Calculated properties

DFT-r2SCAN gives Sc3Au3Sb4 (I-43d) a single-crystal elastic constant C11 of 144 GPa, a single-crystal elastic constant C12 of 63.3 GPa and a single-crystal elastic constant C44 of 32.0 GPa. DFT-r2SCAN predicts that Zr6MoRu5 (Cmmm) has an interband imaginary permittivity ε″ at 0.5 eV of 36, an interband imaginary permittivity ε″ at 0.75 eV of 22, an interband imaginary permittivity ε″ at 1 eV of 18, an interband imaginary permittivity ε″ at 1.25 eV of 20, an interband imaginary permittivity ε″ at 1.5 eV of 24 and an interband imaginary permittivity ε″ at 2 eV of 26. r2SCAN+rVV10 gives RaCm2Si2S8 (Cc) a formation energy from the elements of -1.7 eV per atom. r2SCAN+rVV10 gives C11H16NO5P (P21) an electron effective mass mn* (density of states) of 6.5 m_0, an effective density of states at the conduction band edge at 300 K of 4.2e+20 cm⁻³, a CB1–CB2 separation of 0.20 eV, a mh* of 4.3 m_0, a m*_DOS,h of 7.1 m_0 and a valence band effective density of states Nv at 300 K of 4.7e+20 cm⁻³. r2SCAN+rVV10 predicts that YI2F (Immm) has a formation energy from the elements of -2.6 eV per atom. r2SCAN+rVV10 gives KBeMnTe3 (Cmcm) a magnetization of 0.28 T and a spin polarisation P(EF) of 94 %. DFT-r2SCAN predicts that PdRh2Se4 (C2/m) has a σ_abs/V for a small spherical nanoparticle in water at λ = 400–700 nm of 19 μm²/μm³ and a σ_abs/V for a small spherical nanoparticle in water at λ = 700–1350 nm of 6.0 μm²/μm³. DFT-r2SCAN predicts that CrMn2Rh (P4/mmm) has a density of states at the Fermi energy of 0.29 per eV per atom. r2SCAN+U gives Co2P3O10 (P21/m) a Co-site Vzz of -10.6 ×10²¹ V/m², an electric field gradient asymmetry η at the cobalt nucleus of 0.41, a magnitude of e²qQ/h at the Co site of 107 MHz and a maximum cobalt nuclear quadrupole resonance (NQR) frequency of 22.6 MHz. r2SCAN+rVV10 gives NaSrScCl6 (P-31c) an electron effective mass mn* (density of states) of 22 m_0, an effective density of states at the conduction band edge at 300 K of 2.6e+21 cm⁻³, a CB1–CB2 separation of 0.00 eV, a mh* of 2.5 m_0, a m*_DOS,h of 3.1 m_0 and a valence band effective density of states Nv at 300 K of 1.4e+20 cm⁻³. r2SCAN+rVV10 predicts that indium monobismuthide (P4/nmm) has a distance between the nearest indium and bismuth atoms of 3.08 angstrom. DFT-r2SCAN gives ZnGaAl (Amm2) a plasma energy ħω_p of 10.03 eV, a r.m.s. Fermi speed of 13.9 ×10⁵ m/s, a resistivity–mean free path product (ρλ) of 7.30 ×10⁻¹⁶ Ω m², a minimum plasma frequency of 8.97 eV, an ωp,max of 11.46 eV and a ρ × λ (best axis) of 5.89 ×10⁻¹⁶ Ω m². r2SCAN+rVV10 gives RbKFe2Se4 (C2) an electron m* at 3° relative to the c axis of 2.2 m_0, an electron eff. mass (3° off the (100) normal) of 8.9 m_0 and an effective electron mass in the b direction of 10 m_0. DFT-r2SCAN gives CsLuTe3O8 (R-3) an electron occupation of the 5p subshell per cesium atom of 6.0, a band center ε_5p − E_VBM of occupied Cs states of -6.36 eV, an electron occupation of the 5d subshell per lutetium atom of 1.2, a band center ε_5d − E_VBM of occupied Lu states of -3.22 eV, an electron occupation of the 4f subshell per lutetium atom of 14 and a band center ε_4f − E_VBM of occupied Lu states of -2.06 eV. r2SCAN+rVV10 predicts that silver tetrachlorogallate (I-4) has a ∂Eg/∂p of -76.0 meV/GPa, a calculated hydrostatic deformation potential of the gap (dE_g/dlnV) of 1.00 eV, a calculated volume deformation potential of the minimum direct band gap of 0.95 eV and a bulk modulus under hydrostatic loading of 13.2 GPa. DFT-HSE06 gives LaZrTe3 (C2/m) a maximum magnitude of the atomic-sphere moment μ(Zr) of 0.49 μB.